Calculations on CdZnGe2P4 (No. 82) with perturbation theory (r²SCAN) yield an electronic permittivity, as AMSET was given it of 10.8.
With r²SCAN+rVV10 with the gap of HSE06, with independent particles, we obtain for KErTe2 (R-3m) a film's extinction coefficient k at 193 nm of 1.80 and a film's refractive index n at 193 nm of 2.39.
Calculations on Si2ON2 (Cmc21) with MPB, on r²SCAN with the gap of HSE06 yield a least pitch of two waveguides at 532 nm of 1351 nm.
With r2SCAN, we obtain for MgTeO3 (No. 61) a bulk modulus of 57 GPa.
Calculations on La2In3Bi3 (Pmmm) with r²SCAN+rVV10 yield a width of the hyperbolic range of photon energy of 0.00 eV, a chroma C* of 4, a lightness L* of 84, a redness a* of 2, a yellowness b* of 4 and a least plasma energy over polarisations of 3.74 eV.
With r²SCAN+DMFT at 600 K with a fixed double counting, we obtain for Hf2ReMn3 (P63/mmc) a resistivity's change with a tenth of the assumed scattering rate of 41 %, a paramagnet's power factor at 600 K by DMFT of 0.0 μW/(cm K²) and a paramagnet's electronic thermal conductivity at 600 K by DMFT of 15.7 W/(m K).
Calculations on the magnesium indium selenide Mg2In2Se5 (No. 164) with AMSET without the carriers' screening of phonons (r²SCAN's bands fitted to HSE06's, with spin-orbit coupling) yield a share of polar phonons in the pure crystal's scattering of electrons at 900 K of 97 %, a ratio of the best axis's peak power factor with electrons at 900 K by AMSET to the worst axis's at that doping of 3.4, a peak power factor with electrons at 900 K by AMSET along the best axis of 3.7 μW/(cm K²), a conductivity with 10¹⁹ electrons per cm³ at 900 K by AMSET of 63 S/cm and a mobility with 10¹⁹ electrons per cm³ at 900 K by AMSET of 39 cm²/(V s).
With derived from AMSET without the carriers' screening of phonons (r²SCAN's bands fitted to HSE06's, with spin-orbit coupling), and from the phonons' Boltzmann equation (r²SCAN), we obtain for Mg2ZnBN3 (No. 194) a peak figure of merit with holes at 900 K for the lattice scaled from 300 K of 0.080.
With r2SCAN, we obtain for the (411) surface plane of Y-Ni-In compound Y12Ni6In (No. 204) a work function of 3.01 eV.
With r2SCAN, we obtain for the (310) surface of CaMg4Au2 (P42/mnm) a work function of 3.51 eV.
With r2SCAN, we obtain for the barium zinc oxide BaZnO2 (No. 152) a formation energy of -2.26 eV/atom.
With HSE06, we obtain for berlinite AlPO4 (P3121) a calculated least direct gap of 7.74 eV, a density of 2.52 g/cm³ and an energy above competing phases of 8 meV/atom. Experimentally, it has a density of 2.56 g/cm³ (berlinite).
Calculations on the gallium aluminum nitride Ga7AlN8 (No. 156) with HSE06 yield a calculated band gap of 3.49 eV.
With r²SCAN's bands fitted to HSE06's (with spin-orbit coupling), we obtain for TiGeTe4 (No. 36) a band gap of the bands used, in HSE06 with spin-orbit coupling of 0.44 eV.
With r²SCAN+rVV10, we obtain for the (110) surface plane of scandium platinum silicide ScPt2Si (No. 63) a work function of 3.17 eV.
With r2SCAN, we obtain for the gallium aluminum nitride GaAl2N3 (No. 36) a bulk modulus of 206 GPa.
Calculations on the silver mercury tin telluride Ag2HgSnTe4 (No. 82) (temperature: 300) with Boltzmann equation in r²SCAN+rVV10 yield a mean width of the phonons, as a share of their frequency, in r2SCAN with dispersion forces at 300 K of 5.9 % and a share of the lattice thermal conductivity that is tunnelling between modes at 300 K by the Boltzmann equation in r2SCAN of 14.65 %.
With Boltzmann equation in r²SCAN, with Cd's mass set to 200.6, we obtain for the cadmium zinc telluride CdZn3Te4 (No. 121) (temperature: 300, mass of: Cd, mass: 200.6) a mean lattice thermal conductivity at 300 K by the Boltzmann equation in r2SCAN, with one element's mass changed of 5.24 W/(m K), a lattice thermal conductivity in its best direction at 300 K by the Boltzmann equation in r2SCAN, with one element's mass changed of 5.39 W/(m K), a lattice thermal conductivity in its worst direction at 300 K by the Boltzmann equation in r2SCAN, with one element's mass changed of 4.94 W/(m K), a ratio of the best direction's lattice thermal conductivity to the worst's at 300 K by the Boltzmann equation in r2SCAN, with one element's mass changed of 1.09, a mean lattice thermal conductivity with one isotope of each element at 300 K by the Boltzmann equation in r2SCAN, with one element's mass changed of 5.36 W/(m K) and a mean width of the phonons, as a share of their frequency, at 300 K by the Boltzmann equation in r2SCAN, with one element's mass changed of 1.15 %.
With r²SCAN+rVV10, we obtain for SnSi2S6 (No. 15) a bulk modulus of 29 GPa.
Calculations on GeSiTe3 (No. 14) with HSE06 yield a calculated band gap of 0.96 eV.
With r2SCAN, we obtain for Fe7Ni5 (P4/mmm) a largest atomic moment of 3.02 μB, a magnetisation of 1.99 T, a size of the spin polarisation at Fermi level of 61 % and a lead of parallel spins over the best other order of 40 meV per magnetic atom.
With r²SCAN+rVV10, we obtain for Ni6SbTe2 (No. 107) a density of 9.01 g/cm³, an energy above competing phases of 24 meV/atom, a cohesive energy of 4.29 eV/atom and a states at Fermi level of 0.63 per eV per atom.
With GW (G0W0 from r²SCAN), we obtain for CaSb4Te7 (No. 164) (start: r²SCAN) a calculated band gap of 0.65 eV.
With r2SCAN, we obtain for the (20-1) surface plane of copper zinc indium sulfide Cu2ZnIn2S5 (No. 8) a surface energy of 0.57 J/m2.